DFT-LDA predicts that a (110) film of ZnSe (about 8 Å thick, with Te for the outermost Se) has an ionization energy of 5.22 eV.

SevenNet-0 (machine-learned potential) gives the (111) surface of CrAu3 (Pm-3m) (9.3 Å film) a surface energy of 0.71 J/m2.

PBE+D3(BJ) gives a sheet of HfZrTaSe6 (#149) (2-layer) a mean distance to the nearest neighbour of 2.623 Å, a height between the outermost atoms of 9.339 Å and a mean spacing of the layers of 6.084 Å.

DFT (PBEsol) gives a neutral Ni-on-Co antisite in CoNiO3 (R-3) (40-atom cell, from the pure elements) a defect formation energy of 0.82 eV.

DFT (PBE) predicts that a sheet of MoSeTe has a highest zone-centre vibration of the computed cell of 313.2 cm⁻¹.

HSE06@PBE predicts that the (10-10) face of wurtzite indium monophosphide (thickness t = 7.3 Å) has an ionization energy of 5.60 eV. In experiments on InP (phase not stated), the ionisation energy is 5.69 eV (photothreshold).

DFT (PBE) gives the (10-10) surface of PtCdAl2 (P-3m1) (3.6 Å film) a calculated band gap of 0.00 eV.

DFT (PBE) predicts that the (001) surface of Si (Ia-3) (6.7 Å film, hydrogen-capped) has a calculated band gap of 0.74 eV. As measured, bulk Si (BC8, Ia-3) has a band gap of 0.03 eV (direct).

PET-MAD-S 1.6 (machine-learned potential) gives a Te dopant on a S site (next to 3 Hf) in HfTiS2Se2 (#156) (on 1 of 8 sublattice sites) (remark: doubtful: it includes the strain energy of another functional's geometry) a substitution energy of 1.38 eV.

DFT-LDA gives ordered Ba0.25Sr0.75F2 (#221) a calculated band gap of 6.31 eV.

PBE0@PBE predicts that Si substituting for Hf (site 1 of 2) in Hf3ZrO8 (Amm2) (1 in 6) has a calculated widest gap near the Fermi level of 6.644 eV and a calculated gap between filled and empty levels of 6.644 eV.

DFT (PBEsol) predicts that ordered InTe0.5S0.5 (#31) has a lattice constant a of 4.177 Å, a lattice constant b of 11.11 Å, a lattice constant c of 4.633 Å, a density of 6.016 g/cm³, a mean distance to the nearest neighbour of 2.667 Å and a shortest distance between two atoms of 2.509 Å.

HSE03 gives the neutral Ga vacancy in a sheet of ordered In0.5Ga0.5Se (48-atom simulation cell) an ionization energy of 5.72 eV.

PET-MAD-S 1.6 (machine-learned potential) predicts that InGa3Al2P2As4 (#6) has a volume of 22.9 Å³/atom.

DFT (PBE) predicts that the neutral Ga vacancy (site 4 of 4) in InGa2N3 (#156) (36-atom simulation cell, with respect to the elemental phases) has a defect formation energy of 6.52 eV.

DFT-LDA gives the (100) face of Ag3Al (#59) (thickness t = 6.9 Å) a work function of 4.79 eV.

AM05 predicts that a B dopant on a Si site (site 1 of 5) in Ge7Si5 (#156) (on 1 of 15 sublattice sites) (remark: doubtful: it includes the strain energy of another functional's geometry) has a substitution energy of 0.77 eV.

DFT-LDA gives the (11-20) face of tin monocarbide (SnC) (#156) (thickness t = 7.2 Å) (remark: doubtful) a density of states within about 0.2 eV of the Fermi level of 0.134 states/eV per atom.

vdW-DF-cx gives a Ni dopant on an Ag site in LiAg2 (#164) (on 1 of 18 sublattice sites) (remark: doubtful) a density of states within about 0.4 eV of the Fermi level of 0.347 states/eV per atom.

DFT-LDA gives the neutral Te vacancy (site 2 of 4) in SnGe4STe4 (#1) (30-atom simulation cell, with respect to the elemental phases) (remark: doubtful: it includes the strain energy of another functional's geometry) a defect formation energy of 2.98 eV.

DFT (PBEsol) gives the (11-20) face of YSeH (#187) (thickness t = 5.7 Å) a surface energy of 1.30 J/m2.

optB88-vdW gives Pt6GeGaSi (#174) (remark: doubtful: the cell and its end members may not have kept one structure) an energy of mixing from Pt6GeSi2 and Pt6GeGa2 in the P-6 structure of -11.55 meV/atom.

DFT (PBEsol) gives the (110) face of PtSn4 (#68) (thickness t = 5.6 Å) a surface energy of 0.66 J/m2.

PW91 predicts that the (100) face of TiGeSi (#43) (thickness t = 4.9 Å) (remark: doubtful: it includes the strain energy of another functional's geometry) has a surface energy of 1.07 J/m2.